Calculated properties

Task: estimate the AM05 result for a neutral Ga vacancy (site 1 of 2) in Ga2AlN3 [Cc] (36-atom cell, from the pure elements) (remark: doubtful: it includes the strain energy of another functional's geometry).
Answer: ΔEf 7.67 eV

Q: What does r2SCAN meta-GGA give for a neutral missing Mg atom (VMg) (next to 2 Al and 10 Mg) in Mg-Cu-Al compound Mg14CuAl [P-6m2, hexagonal] (48-atom cell, from the pure elements) (remark: doubtful)?
A: The ΔEf is 0.94 eV.

Task: estimate the r2SCAN+D3(BJ)-ATM result for neutral P on the Al site (PAl) (next to 2 As and 2 P) in Al4PAs2Sb [Amm2, orthorhombic] (32-atom cell, from the pure elements) (remark: doubtful: it includes the strain energy of another functional's geometry).
Answer: ΔEf 3.13 eV

Task: estimate the r2SCAN meta-GGA result for a neutral missing Hf atom (VHf) (site 2 of 2) in Hf-Ta-Fe compound Hf3TaFe4 [P4/mmm, tetragonal] (32-atom cell, from the pure elements).
Answer: ΔEf 4.23 eV

Q: What does PET-MAD-S 1.6 (machine-learned potential) give for neutral In on the Ag site (InAg) (site 2 of 3) in Au-Ag-In compound AuAg5In2 [Pbam, orthorhombic] (32-atom cell, from the pure elements)?
A: The ΔEf is 0.08 eV.

Task: estimate the SevenNet-l3i5 (machine-learned potential) result for a neutral Se self-interstitial (Se_i) in cesium manganese selenide Cs2MnSe2 [Ibam, orthorhombic] (30-atom cell, from the pure elements) (remark: not the ground state).
Answer: ΔEf 0.38 eV

Q: What does r2SCAN-L give for a neutral missing Hf atom (VHf) in a sheet of hafnium zirconium tantalum selenide HfZrTaSe6 (36-atom cell, from the pure elements) (remark: doubtful: it includes the strain energy of another functional's geometry)?
A: The ΔEf is 3.68 eV.

Q: What does MACE-MPA-0 (machine-learned potential) give for neutral Ti on the W site (TiW) (next to 4 Ta, 3 Ti and 1 W) in Ti-Ta-W compound TiTaW2 [P-3m1, trigonal] (36-atom cell, from the pure elements)?
A: The ΔEf is 0.47 eV.

Q: What does r2SCAN meta-GGA give for a neutral Al interstitial in Al7P5As2 [R3m] (56-atom cell, from the pure elements) (remark: doubtful)?
A: The ΔEf is 4.15 eV.

Q: What does r2SCAN meta-GGA give for a neutral missing Ba atom (VBa) (next to 7 Ag) in Ba-Ag-Cu compound Ba4Ag3Cu [Pmm2, orthorhombic] (32-atom cell, from the pure elements)?
A: The ΔEf is 1.63 eV.

Task: estimate the r2SCAN meta-GGA result for a neutral Ag-on-Mg antisite in SrMgAgZn [R3m] (32-atom cell, from the pure elements).
Answer: ΔEf 0.11 eV

Task: estimate the r2SCAN meta-GGA result for a neutral missing Rh atom (VRh) in Ta-Rh-Cu compound TaRhCu4 [F-43m, cubic] (24-atom cell, from the pure elements).
Answer: ΔEf 3.54 eV

Q: What does DFT-LDA give for a neutral missing Ga atom (VGa) (8-fold site) in Mg-Ga compound Mg2Ga5 [I4/mmm, tetragonal] (28-atom cell, Mg-rich) (remark: doubtful: it includes the strain energy of another functional's geometry)?
A: The ΔEf is 0.95 eV.

Q: What does r2SCAN+D3(BJ) give for a neutral F interstitial (F_i) in CdGa2Se2Te2 [P1, triclinic] (35-atom cell, from the pure elements)?
A: The ΔEf is -1.70 eV.

Task: estimate the DFT-LDA result for neutral Ga on the In site (GaIn) in InGa3P3Sb [Pm, monoclinic] (32-atom cell, from the pure elements) (remark: doubtful: it includes the strain energy of another functional's geometry).
Answer: ΔEf -0.26 eV

Q: What does HSE06 hybrid DFT give for a neutral missing vanadium atom (Va_V) (site 1 of 5) in V-Mo-Ir compound V14MoIr [P4/mmm, tetragonal] (32-atom cell, from the pure elements) (remark: doubtful: it includes the strain energy of another functional's geometry)?
A: The ΔEf is 3.19 eV.

Q: What does BEEF-vdW give for a neutral V interstitial in Mo2VSe6 [Cm] (27-atom cell, from the pure elements) (remark: doubtful: it includes the strain energy of another functional's geometry)?
A: The ΔEf is -0.09 eV.

Q: What does HSE06 hybrid DFT give for a neutral missing Zn atom (VZn) in Sr-Rh-Zn compound Sr3Rh2Zn [R-3c, rhombohedral] (24-atom cell, from the pure elements) (remark: doubtful: it includes the strain energy of another functional's geometry)?
A: The ΔEf is 1.31 eV.

Q: What does MACE-MPA-0 (machine-learned potential) give for a neutral Ru vacancy (next to 1 Al and 7 Ti) in Ti5Ru6Al [Immm] (24-atom cell, from the pure elements)?
A: The ΔEf is 2.86 eV.

Q: What does DFT-LDA give for a neutral missing Mg atom (VMg) in calcium magnesium germanide Ca3Mg4Ge4 [C2/m, monoclinic] (33-atom cell, from the pure elements) (remark: doubtful: it includes the strain energy of another functional's geometry)?
A: The ΔEf is 1.28 eV.

Q: What does HSE06 hybrid DFT give for a neutral missing Ti atom (VTi) (10-fold site) in titanium platinum nickel silicide Ti2PtNiSi2 [R3m, rhombohedral] (24-atom cell, from the pure elements) (remark: doubtful: it includes the strain energy of another functional's geometry)?
A: The ΔEf is 5.17 eV.

Q: What does HSE06 hybrid DFT give for neutral Al on the Pt site (AlPt) (next to 8 Pt and 4 Ta) in Ta-Pt-Al compound TaPt6Al [P4/mmm, tetragonal] (32-atom cell, from the pure elements) (remark: doubtful: it includes the strain energy of another functional's geometry)?
A: The ΔEf is 0.66 eV.

Task: estimate the HSE06 hybrid DFT result for neutral Br on the Y site (BrY) in a sheet of yttrium bromide YBr3 (32-atom cell, Br-rich) (remark: doubtful: it includes the strain energy of another functional's geometry).
Answer: ΔEf 2.81 eV

Q: What does HSE06 hybrid DFT give for a neutral missing Co atom (VCo) in magnesium lanthanum cobalt carbide MgLa2CoC [P4/mmm, tetragonal] (30-atom cell, from the pure elements) (remark: doubtful: it includes the strain energy of another functional's geometry)?
A: The ΔEf is 2.60 eV.

Q: What does DFT (PBEsol) give for a neutral F interstitial (F_i) in SrSbAsO6 [P312, trigonal] (27-atom cell, from the pure elements)?
A: The ΔEf is 0.09 eV.

Q: What does r2SCAN meta-GGA give for a neutral N interstitial (N_i) in Mg-Pt-Au compound Mg6Pt5Au [P2/m, monoclinic] (24-atom cell, from the pure elements)?
A: The ΔEf is 1.47 eV.

Task: estimate the DFT-LDA result for a neutral missing As atom (VAs) (site 1 of 3) in InGa7P5As3 [Cm, monoclinic] (32-atom cell, from the pure elements) (remark: doubtful: it includes the strain energy of another functional's geometry).
Answer: ΔEf 3.24 eV

Task: estimate the optB88-vdW result for a neutral Pd vacancy (4-fold site) in La2Pd3AgP4 [P-4m2] (40-atom cell, from the pure elements) (remark: doubtful: it includes the strain energy of another functional's geometry).
Answer: ΔEf 1.12 eV

Task: estimate the r2SCAN meta-GGA result for a neutral In vacancy in In2GaAlP4 [Amm2] (32-atom cell, from the pure elements).
Answer: ΔEf 4.74 eV

Task: estimate the optB86b-vdW result for a neutral Co-on-Au antisite (next to 7 Al) in CoAu3Al6 [P3m1] (40-atom cell, from the pure elements) (remark: doubtful: it includes the strain energy of another functional's geometry).
Answer: ΔEf -0.96 eV

Q: What does DFT-LDA give for a neutral missing In atom (VIn) (site 2 of 4) in In2PSb [P1, triclinic] (32-atom cell, from the pure elements) (remark: doubtful: it includes the strain energy of another functional's geometry)?
A: The ΔEf is 2.77 eV.

Task: estimate the r2SCAN meta-GGA result for neutral Cu on the Pt site (CuPt) (next to 11 Cu and 1 Pt) in Pt-Cu compound Pt3Cu8 [C2/m, monoclinic] (33-atom cell, Pt-rich).
Answer: ΔEf 0.61 eV